[HSE06] Ba3Ge2O7 [No. 5]: net magnetic moment = 0.0 μB/atom